[r²SCAN + transition-state theory with a kT/h prefactor] SiO2 on Si0.5Ge0.5(001) strained to Si, Si dangling bond (backed by two Si and one Ge, a centre of the Pb family) near the interface, 0.9 Å into the Si0.5Ge0.5 from interface 1, total charge 0, reaction: Si• + H2 → Si-H + H (remark: one path at one site in one model; the released atom ends up bonded, not free; the reactants have a lower arrangement; the same calculation in HSE06 missed its lab check): log₁₀ of the forward reaction rate (s⁻¹) including zero-point energy at 125 °C = 0.9, log₁₀ of the forward reaction rate (s⁻¹) including zero-point energy at 400 °C = 6.1